Computed values

At the r2SCAN+rVV10 with HSE06 band edges level, P6/mmm NbB2(0001) on P4/nmm SnO(001) (remark: this method failed a lab check: a barrier's change between two metals on one substrate) shows an n-SBH of 0.06 eV and a p-SBH of 0.18 eV.